Formula & Symmetry & Case & Method & Remark & Result \\
\hline
interstitial Ni in amorphous TiO2 & - & mean over cells' lowest sites & r2SCAN+rVV10 on r2SCAN geometries & not checked against measurements; a learned potential made the glass & (+3/+2) defect level above the top of the valence band 0.78 eV \\
ordered Mg0.5Zn0.5O & Pmc2_1 & substitutional chromium on the magnesium site, an ordered alloy & r2SCAN with HSE06 band edges & less sure for a partly filled d or f shell; a charge may not be stable; an unsure finite-size correction; the host's gap may be too narrow; this method missed its lab check & (+3/+2) defect level above the top of the valence band 0.11 eV; (+3/+2) defect level below the bottom of the conduction band 3.75 eV \\
4H-CSi & - & arsenic-scandium pair (As_Si–Sc_Si), on the hexagonal site of Si and the quasi-cubic site of Si, net spin 1 μB at charge +1 and 0 μB at charge 0 & HSE06 & - & (+1/0) defect level above the top of the valence band 0.21 eV; donor ionization energy (+1/0) 2.93 eV \\
beta-Ga2O3 & C2/m & hafnium-lithium pair (Hf_Ga–Li_Ga), in its lowest form at each charge & DD-r2SCAN & its two charges lie on unlike sites or axes; not checked against measurements & (+1/0) defect level above the top of the valence band 1.66 eV; rate of change with pressure of ET − EV for the (+1/0) level 3 meV/GPa; pressure coefficient of the energy separation from the (+1/0) level up to the CBM 42 meV/GPa \\
AsGa & - & zinc-vacancy pair (Zn_Ga–V_As), net spin 0 μB at charge +2 and 1 μB at charge +1 & HSE06 & one charge is never the lowest (negative U) & (+2/+1) defect level above the top of the valence band 0.51 eV; (+2/+1) defect level below the bottom of the conduction band 0.84 eV \\
ceria (CeO2) & - & argon at an interstitial site & DD-RSH-CAM & the carriers may be the host's own; r2SCAN misplaces the host's 4f levels; a lower state may be missing; the guest may have taken a host atom's site; this method missed its lab check & (+2/0) defect level above the top of the valence band 1.01 eV; (+2/0) defect level below the bottom of the conduction band 4.12 eV \\
ordered In0.5Al0.5P & P-4m2 & substitutional palladium on the aluminum site & HSE06 & less sure for a partly filled d or f shell & (+1/0) defect level above the top of the valence band 0.27 eV; donor ionization energy (+1/0) 2.00 eV; acceptor ionization energy (0/-1) 0.76 eV; (0/-1) defect level below the bottom of the conduction band 1.51 eV; (-1/-2) defect level above the top of the valence band 1.58 eV; (-1/-2) defect level below the bottom of the conduction band 0.68 eV \\
Co adatom on freestanding monolayer 1T-HfS2 & - & - & HSE06 & depends on the cell's size; the carrier is lower when delocalised; such values missed their lab check & acceptor ionization energy (0/-1) 2.41 eV; (0/-1) defect level below the bottom of the conduction band -0.23 eV; charge-state transition energy E(0/-1) on the absolute vacuum scale -4.64 eV \\